## Ba2Pt6SnGe in C2/m, neutral H interstitial, 30-atom cell
SCAN results
D(E) averaged from about 0.4 eV below to about 0.4 eV above E_F: 0.321 states/eV per atom

## ordered Rb0.5K0.5PtO2(010) slab in Amm2, 7.1 Å film
GGA-PBEsol results
work function φ: 3.72 eV

## Zr3TiO8 in Fmm2, Y substituting for Zr (4-fold site), 1 in 6
r2SCAN meta-GGA results
energy of substitution: 2.39 eV

## CaFeNiAs2, (100)-oriented film, about 8 Å thick
r2SCAN meta-GGA results
remark: not the ground state
magnetic moment: 0.56 Bohr magnetons per atom

## Mg6CuGa2 in P-62m, neutral Ga vacancy, 27-atom cell
HSE06 hybrid DFT results
D(E) averaged from about 0.4 eV below to about 0.4 eV above E_F: 0.299 states/eV per atom

## Ti2Ni-type Hf2Rh
vdW-DF3-opt2 results
D(E) averaged from about 0.4 eV below to about 0.4 eV above E_F: 0.926 states/eV per atom

## CoCu8 in I4/mmm
r2SCAN meta-GGA results
ΔH_f: 0.05 eV/atom

## Hf2N2O(010) slab in P2_1/m, 5.1 Å film
GGA-PBEsol results
electron affinity: 2.83 eV

## YPt3Ni2 in P6/mmm
GGA-PBEsol results
D(E) averaged from about 0.4 eV below to about 0.4 eV above E_F: 0.856 states/eV per atom

## Hf4CuZn in P4/mmm, point defect Fe_{Cu}, 1 in 4
PBEsol+DMFT results
maximum long-time d-shell magnetic moment in the paramagnetic phase: 0.605 μ_B
max. d-shell μ_inst: 1.795 μ_B

## Ni3Si4 in C2/m
LDA (VWN) results
theoretical bandgap: 0.00 eV

## HfZr4In in P2/m
r2SCAN+SOC results
theoretical bandgap: 0.00 eV

## Pb4CdS3Se2 in I4mm
TPSS results
remark: doubtful: it includes the strain energy of another functional's geometry
ΔH_f: -0.56 eV/atom

## Co3B2O6 in Pnnm, point defect Fe_{Co} (site 1 of 2), 1 in 12
HSE06 hybrid DFT results
remark: not the ground state
lattice parameter a: 4.529 Å
unit cell dimension b: 5.498 Å
lattice parameter c: 8.432 Å
⟨d⟩ from the doped site to its 6 NNs: 2.137 Å
change in cell volume per atom: 0.437 %

## PbSnSTe in Cm, (010) surface, 6.4 Å film
HISS results
remark: doubtful: it includes the strain energy of another functional's geometry
specific surface energy: 0.35 J m⁻²

## Ba3CaMg2 in P4/mmm, (101) surface, 8.2 Å film
GGA-PBEsol results
D(E) averaged from about 0.2 eV below to about 0.2 eV above E_F: 1.216 states/eV per atom